Q: What does HSE06+D3 give for a two-dimensional structure of RhSbSe4 [C2/m] (2 layers thick)?
A: The mean nearest-neighbour distance is 2.505 Å, the thickness between the outermost atoms is 8.972 Å and the average interlayer distance d is 5.988 Å.

Q: What does r2SCAN give for the (10-11) surface of Pt2Ag3 [R-3m] (7.2 Å film)?
A: The mean nearest-neighbour distance is 2.735 Å, the extent of the slab's atomic coordinates along the surface normal is 5.971 Å and the minimum atomic pair distance r_min is 2.635 Å.

Task: estimate the r2SCAN result for the CaMg6Y2(11-20) surface [P6/mmm] (film thickness 13.5 Å).
Answer: mean nearest-neighbour distance 3.133 Å, extent of the slab's atomic coordinates along the surface normal 12.10 Å and minimum atomic pair distance r_min 2.952 Å

Task: estimate the PBEsol result for a (100) film of CrP (about 9 Å thick, with Mn for the outermost Cr).
Answer: mean nearest-neighbour distance 2.277 Å, thickness between the outermost atoms 7.808 Å and nearest-neighbour distance from a substitution site to the rest of the slab 2.228 Å

Q: What does HSE06 give for the SrPb2F6(110) surface [Immm] (film thickness 10.1 Å)?
A: The mean nearest-neighbour distance is 2.479 Å, the extent of the slab's atomic coordinates along the surface normal is 8.214 Å and the minimum atomic pair distance r_min is 2.457 Å.

Q: What does HSE06 give for the Mg2AgInSe4(010) surface [Cm] (film thickness 6.4 Å)?
A: The mean nearest-neighbour distance is 2.520 Å, the extent of the slab's atomic coordinates along the surface normal is 4.818 Å and the minimum atomic pair distance r_min is 2.447 Å.

Q: What does r2SCAN give for the Ba2PtGa(11-20) surface [R3m] (film thickness 4.5 Å)?
A: The mean nearest-neighbour distance is 2.784 Å, the extent of the slab's atomic coordinates along the surface normal is 2.969 Å and the minimum atomic pair distance r_min is 2.471 Å.

Q: What does PBEsol give for the AgTl2CrCl6(010) surface [C2/m] (film thickness 13.8 Å)?
A: The mean nearest-neighbour distance is 2.515 Å, the extent of the slab's atomic coordinates along the surface normal is 13.55 Å and the minimum atomic pair distance r_min is 2.273 Å.

Q: What does r2SCAN give for the MgScCuZn(110) surface [F-43m] (film thickness 6.8 Å)?
A: The mean nearest-neighbour distance is 2.716 Å, the extent of the slab's atomic coordinates along the surface normal is 4.636 Å and the minimum atomic pair distance r_min is 2.618 Å.

Task: estimate the r2SCAN result for the (10-10) surface of Zr3RuZn2 [P-3m1] (15.9 Å film).
Answer: mean nearest-neighbour distance 2.786 Å, extent of the slab's atomic coordinates along the surface normal 15.04 Å and minimum atomic pair distance r_min 2.700 Å

Q: What does HSE06 give for the (010) surface of Ba3SiI2 [Fddd] (10.4 Å film)?
A: The mean nearest-neighbour distance is 3.305 Å, the extent of the slab's atomic coordinates along the surface normal is 7.303 Å and the minimum atomic pair distance r_min is 3.054 Å.

Task: estimate the r2SCAN result for the Cs6AlSb3(010) surface [P21/m] (film thickness 9.7 Å).
Answer: mean nearest-neighbour distance 3.290 Å, extent of the slab's atomic coordinates along the surface normal 9.803 Å and minimum atomic pair distance r_min 2.612 Å

Q: What does r2SCAN give for the Ti3V(010) surface [Cmcm] (film thickness 8.4 Å)?
A: The mean nearest-neighbour distance is 2.640 Å, the extent of the slab's atomic coordinates along the surface normal is 6.522 Å and the minimum atomic pair distance r_min is 2.615 Å.

Task: estimate the PBEsol result for a film, in (11-20) orientation, of LiBr (lithium bromide) (≈8 Å thick, Br → F substitution at the outermost Br sites).
Answer: mean nearest-neighbour distance 2.001 Å, thickness between the outermost atoms 4.345 Å and nearest-neighbour distance from a substitution site to the rest of the slab 1.816 Å

Task: estimate the PBEsol result for a (110) film of ZrAu2 (about 10 Å thick, with Ag for the outermost Au).
Answer: mean nearest-neighbour distance 2.866 Å, thickness between the outermost atoms 7.556 Å and nearest-neighbour distance from a substitution site to the rest of the slab 2.898 Å

Task: estimate the r2SCAN result for the (100) surface of BaRu2Ge2 [Fddd] (9.5 Å film).
Answer: mean nearest-neighbour distance 2.573 Å, extent of the slab's atomic coordinates along the surface normal 7.941 Å and minimum atomic pair distance r_min 2.340 Å

Q: What does PBEsol give for the AuCuF6(010) surface [P21/c] (film thickness 8.3 Å)?
A: The mean nearest-neighbour distance is 1.874 Å, the extent of the slab's atomic coordinates along the surface normal is 7.829 Å and the minimum atomic pair distance r_min is 1.730 Å.

Q: What does HSE06 give for the ordered Cd0.5Zn0.5S(010) surface [Cm] (film thickness 3.9 Å)?
A: The mean nearest-neighbour distance is 2.311 Å, the extent of the slab's atomic coordinates along the surface normal is 2.595 Å and the minimum atomic pair distance r_min is 2.254 Å.

Q: What does r2SCAN give for the (010) surface plane of TiSiO4 (titanium orthosilicate) [Cmmm] (film thickness 9.4 Å)?
A: The mean nearest-neighbour distance is 1.817 Å, the extent of the slab's atomic coordinates along the surface normal is 8.617 Å and the minimum atomic pair distance r_min is 1.707 Å.

Q: What does r2SCAN give for the LaRuGe3(100) surface [I4mm] (film thickness 6.6 Å)?
A: The mean nearest-neighbour distance is 2.577 Å, the extent of the slab's atomic coordinates along the surface normal is 4.604 Å and the minimum atomic pair distance r_min is 2.371 Å.

Task: estimate the r2SCAN result for the CoPt5(10-10) surface [P-62m] (film thickness 12.3 Å).
Answer: mean nearest-neighbour distance 2.652 Å, extent of the slab's atomic coordinates along the surface normal 10.84 Å and minimum atomic pair distance r_min 2.590 Å

Task: estimate the HSE06 result for the (001) surface plane of PbPo (lead polonide) [Fm-3m] (film thickness 16.4 Å).
Answer: mean nearest-neighbour distance 3.197 Å, extent of the slab's atomic coordinates along the surface normal 13.37 Å and minimum atomic pair distance r_min 3.124 Å

Q: What does HSE06+D3 give for a sheet of Zr3TiSe8 [R-3m] (2 layers)?
A: The mean nearest-neighbour distance is 2.616 Å, the thickness between the outermost atoms is 9.669 Å and the average interlayer distance d is 6.495 Å.

Task: estimate the HSE06 result for the (100) surface plane of LaVO4 (lanthanum vanadate) [P4/nbm] (film thickness 8.6 Å).
Answer: mean nearest-neighbour distance 1.835 Å, extent of the slab's atomic coordinates along the surface normal 7.581 Å and minimum atomic pair distance r_min 1.679 Å

Q: What does HSE06+D3 give for a sheet of P2S3 [Pmn21] (1 layer)?
A: The mean nearest-neighbour distance is 2.112 Å, the thickness between the outermost atoms is 2.379 Å, the a is 4.605 Å and the cell parameter along the b axis is 10.58 Å.

Q: What does r2SCAN give for the Ni3Fe(0001) surface [P63/mmc] (film thickness 4.0 Å)?
A: The mean nearest-neighbour distance is 2.403 Å, the extent of the slab's atomic coordinates along the surface normal is 1.938 Å and the minimum atomic pair distance r_min is 2.403 Å.

Q: What does r2SCAN give for the La3Si2C2(100) surface [I4/mmm] (film thickness 7.6 Å)?
A: The mean nearest-neighbour distance is 2.176 Å, the extent of the slab's atomic coordinates along the surface normal is 5.865 Å and the minimum atomic pair distance r_min is 1.742 Å.

Q: What does r2SCAN give for the (100) surface of LaRhSn3 [I4mm] (9.5 Å film)?
A: The mean nearest-neighbour distance is 2.740 Å, the extent of the slab's atomic coordinates along the surface normal is 7.699 Å and the minimum atomic pair distance r_min is 2.517 Å.

Q: What does r2SCAN give for the (100) surface of YOs2Si2 [I4/mmm] (4.1 Å film)?
A: The mean nearest-neighbour distance is 2.516 Å, the extent of the slab's atomic coordinates along the surface normal is 2.817 Å and the minimum atomic pair distance r_min is 2.452 Å.

Q: What does PBEsol give for a film, in (100) orientation, of HfZrCoAs (roughly 10 angstroms thick, using the ordered phase's crystallographic axes, outermost arsenic atoms replaced by bismuth)?
A: The mean nearest-neighbour distance is 2.558 Å, the thickness between the outermost atoms is 9.819 Å and the nearest-neighbour distance from a substitution site to the rest of the slab is 2.774 Å.

Q: What does r2SCAN give for the Nb2WMo8(100) surface [C2/m] (film thickness 7.8 Å)?
A: The mean nearest-neighbour distance is 2.662 Å, the extent of the slab's atomic coordinates along the surface normal is 6.764 Å and the minimum atomic pair distance r_min is 2.639 Å.

Task: estimate the r2SCAN result for the Al2SiSe(110) surface [I-42d] (film thickness 6.0 Å).
Answer: mean nearest-neighbour distance 2.422 Å, extent of the slab's atomic coordinates along the surface normal 4.668 Å and minimum atomic pair distance r_min 2.387 Å